Computed values

r2SCAN on HSE06 geometries run on β-silicon nitride, Sb substituting for Si, charge 0, spin 1/2, about Cs symmetry, nucleus: Si with 4 N at 1.70 to 1.73 Å, 3.23 Å from the atom with the most spin (remark: this charge is never the stable one; the isotropic part lacks core polarization) finished: ²⁹Si a_iso = -10.3 MHz, anisotropic HF interaction constant b for ²⁹Si (defined by A∥ = a + 2b) = -1.12 MHz
r2SCAN+rVV10 run on freestanding corundum-type Ga₂O₃ (α phase, R3̄c) nanosheet with (0001) faces and a thickness of 6 cation layers, orientation given for a 5.0 × 5.0 × 13.4 Å bulk cell, each surface carrying 1 adsorbed HF per 22 Å² (remark: not checked against measurements) finished: surface stress f along the 4.99 Å cell axis (f > 0 for tension) = -1.72 N/m, diagonal component of the surface stress tensor perpendicular to the 4.99 Å lattice vector (tension taken as positive) = -1.93 N/m, magnitude of the shear component of the surface stress along the 4.99 Å axis = 1.02 N/m
optB88-vdW//rev-vdW-DF2 run on dinickel silicide in Pnma, (100) facet, outer planes as cut: Ni/Ni/Ni/Si at depths of 0.0/0.4/1.1/1.3 Å, axes: 5.0 × 3.7 × 7.0 Å (remark: not checked against measurements) finished: surface energy per unit area (at mid-range chemical potentials) = 2.04 J m⁻²
PBE0-D3(BJ)/SMD//B3LYP-D4 run on aqueous-phase silicon–nitrogen bond hydrolysis assisted by HF in silicon nitride modeled as the Si(NHSiH₃)₂F-NHSiH₃ cluster, associative pathway, 3 additional explicit waters, etchant concentration 1 mol/L (remark: this method missed its lab check) finished: G_rel of the reactant complex (RC) at 25 °C, with the infinitely separated reactants set to zero = 27.0 kJ mol⁻¹, Gibbs free energy of the first transition state (Si-O bond formation) relative to the separated reactants at 25 °C = 56.9 kJ mol⁻¹, Gibbs energy change from the separated reactants to the first intermediate (adduct) at 25 °C = 47.5 kJ mol⁻¹, ΔG(TS2, 2 H transfers) vs. separated reactants at 25 °C = 55.9 kJ mol⁻¹, relative Gibbs energy of the adduct INT2 (25 °C, separated reactants as zero) = 23.4 kJ mol⁻¹, Gibbs free energy of the third intermediate (adduct) relative to the separated reactants at 25 °C = 25.1 kJ mol⁻¹
RPBE on rescaled rev-vdW-DF2 geometries run on As in place of one Cu atom in the top plane of the Cu(100) surface (remark: the same calculation in rev-vdW-DF2 missed its lab check on pure metals) finished: substitutional incorporation energy (As source: gaseous AsH₃ minus 3/2 H₂, Cu sink: crystalline Cu) = -1.03 eV, energy of segregation from the corresponding site 5.4 Å deep to this site (negative if favorable) = -0.87 eV
r2SCAN-D4//ωB97X-D3(BJ) run on gaseous CoMe(CO)4, name: tetracarbonyl(methyl)cobalt (remark: not checked against measurements) finished: VDE of the rearranged anion = 2.46 eV
DD-PBE0 on HSE06 geometries run on 4H-silicon carbide, defect pair of Ti substituting for Si and a missing Si atom, 4H polytype, charge -3, spin 1/2, on the hexagonal site of Si and the quasi-cubic site of Si, about C1 symmetry, nucleus: Ti with 4 C at 1.85 to 2.19 Å, part of the defect, 4.32 Å from the atom with the most spin (remark: not checked against measurements) finished: e²qQ/h of ⁴⁷Ti = -48.9 MHz
HSE06 ΔSCF on r2SCAN+rVV10 geometries run on amorphous Al₂O₃ bearing 7.2 OH groups per square nanometer, C atom (in C2H5; bonded to 3 H and C) of reacted ZnEt2 (split into C2H5Zn (on O) and C2H5 (on Al)), adsorption density 0.45 nm⁻² (remark: its lab check passed, but had no case like this; one small patch, and a learned potential made the glass; the surface is metastable, as it has a lower form; other products may be lower) finished: C 1s binding energy (referenced to the vacuum level of the adsorbate-free surface, calibrated to one measured line) = 289.49 eV
RPBE on r2SCAN geometries run on an extra Rh atom in amorphous Ni60Nb40, relaxed from the largest voids, mean over sites (remark: not checked against measurements; a learned potential made the glass) finished: E_sol (ref. bulk Rh) = -0.21 eV
PBE0-D3(BJ)//ωB97X-D3(BJ) run on the gas-phase dissociative ionization e⁻ + SnF4(py) → SnF4 + pyridine⁺ + 2 e⁻, py: pyridine (remark: not checked against measurements) finished: thermochemical onset at 0 K = 10.23 eV
DFT (LDA) run on wz-AlN:Mg,Ti with 8.33% Mg and 8.33% Ti as percentages of all cation sites, (0001) thin film under +1% biaxial strain, one quasirandom Al₄₀Mg₄Ti₄N₄₈ supercell (remark: not checked against measurements) finished: longitudinal sound velocity v33^D = 9.73 km s⁻¹
transition-state theory on r2SCAN+rVV10 (no better than guessing on published processes) run on bare NiSi(010), in the setting Pnma, whose b is the shortest axis versus amorphous SiO2 with 4.1 OH per nm², initial uptake of MoCl5 after the inhibitor (dimethylamino)trimethylsilane (100 Pa; a full layer wherever it stays), at 10 Pa precursor (remark: this method missed its lab check on sticking probabilities; first steps on ideal surfaces, not a film's selectivity; one patch of a glass that a learned potential made; the slab has a lower form; this approach missed its lab check on selectivity; uptake on NiSi(010) may be too high) finished: decades of uptake selectivity, NiSi(010) over SiO₂, at 250 °C = 16.2
CCSD(T)//PBE0-D3(BJ) run on the gas-phase reaction GaH2(iPr) → GaH2 + iPr (remark: not checked against measurements) finished: ΔH_diss(298 K) of the bond = 284.8 kJ mol⁻¹
TASK run on tin on the gallium site with added hydrogen near the interface of a-Al₂O₃ on a-InGa₃Zn₂O₈, in the amorphous InGa₃Zn₂O₈, 0.7 Å away from interface 1 (remark: one site in one model; a metastable level in HSE06; the glass itself may hold the carrier; an unsure charge correction; the same calculation in HSE06 missed its lab check) finished: Et − Ev (+2/+1), a-InGa₃Zn₂O₈ = 2.25 eV
r2SCAN + Landauer transport run on P_Al at the Σ5(310)[001] STGB in NiAl (CsCl structure), areal solute density 3.86 atoms/nm² (remark: this method missed its lab check on pure metals' clean boundaries; the solute changed the boundary's structure; may not be converged) finished: additional specific resistance due to the solute = 0.411 fΩ m², area-normalized resistance = 0.986 fΩ m², R̄ = 49.6 %, Landauer–Büttiker conductance per unit area = 0.5037 ×10¹⁵ S/m²
HISS run on near-interface O vacancy in Al₂O₃/Si(001), 4.3 Å into the amorphous Al2O3 from interface 1, the upper (001) face of Si against Al2O3, at a site bonded to 3 Al, Fermi level at the VBM of Si, against O2 molecules (remark: one site in one model; includes a wider rearrangement of the stack; an unsure charge correction; not checked against measurements) finished: formation energy of the defect with charge q = +1 = 5.67 eV